DFT results

Formula, System, Theory, Remark, Result
parallel bilayer GaSe with AbbA BccB stacking, "εxx = εyy = -4%, atomic planes listed from the bottom, A/B/C for anions and a/b/c for cations", optB86b-vdW, not checked against measurements; sensitive to the choice of valence shells, interlayer spacing between the facing atomic planes 3.291 Å
"ZrSSe/SnS2 heterobilayer (top/bottom) in AbC/AcB stacking, upper layer Se-Zr-S bottom to top", "anion positions in capital letters, lowest plane first, strained to remove the lattice mismatch", DFT (LDA), not checked against measurements, interlayer spacing between the facing atomic planes 2.902 Å; electrostatic potential step (vacuum above minus below) 178.3 mV; interlayer shear mode of rigid layers 15.7 cm-1; interlayer breathing mode of rigid layers 35.6 cm-1
stack of two WSSe monolayers with opposing dipoles (S-W-Se/Se-W-S) in the AbA BcB arrangement, "εxx = εyy = -4%, atomic planes listed from the bottom, A/B/C for anions and a/b/c for cations", optB86b-vdW, not checked against measurements; sensitive to the choice of valence shells, interlayer spacing between the facing atomic planes 3.303 Å
a bilayer of GaSe-type GaInSe2 (Se-Ga-In-Se from the bottom) in AbbA BccB stacking, "sites lettered from the bottom, anions in capitals", DFT (LDA), not checked against measurements, interlayer spacing between the facing atomic planes 2.963 Å; electrostatic potential step (vacuum above minus below) -477.7 mV; interlayer shear mode of rigid layers 14.5 cm-1; interlayer breathing mode of rigid layers 24.8 cm-1
"SnSSe/SnSe2 heterobilayer (top/bottom) in AbC/AcB stacking, upper layer Se-Sn-S bottom to top", "anion positions in capital letters, lowest plane first, strained to remove the lattice mismatch", rev-vdW-DF2, not checked against measurements; sensitive to the choice of valence shells, interlayer spacing between the facing atomic planes 2.930 Å
single-layer MgBr2 stacked on single-layer GaSe in the parallel AbbA BcA arrangement, "anion positions in capital letters, lowest plane first, strained to remove the lattice mismatch", rev-vdW-DF2, not checked against measurements; sensitive to the choice of valence shells, interlayer spacing between the facing atomic planes 3.289 Å
bilayer of GaSe-type Ga2SeTe (Se-Ga-Ga-Te from the bottom) in AbbA BaaB stacking, "bottom-up stacking notation, uppercase anions", rev-vdW-DF2, not checked against measurements; sensitive to the choice of valence shells, interlayer spacing between the facing atomic planes 3.354 Å
a bilayer of α-In2Se3-type In2S3 (fourfold side up) on α-In2Se3-type In2S3 (fourfold side down) in AbBcA BaCcB stacking, "under a vertical pressure of 8 GPa, sites lettered from the bottom, anions in capitals", r2SCAN+rVV10, "not checked against measurements; a layer's own planes slip at some shifts, so it may keep its form only by symmetry", interlayer spacing between the facing atomic planes 2.353 Å; electrostatic potential step (vacuum above minus below) 8.0 mV; interlayer shear mode of rigid layers 33.1 cm-1; interlayer breathing mode of rigid layers 55.4 cm-1; mean electrostatic potential at the upper layer's atoms minus the lower's 6.0 mV; electron transfer from the lower layer to the upper -1.55 ×10¹² cm⁻²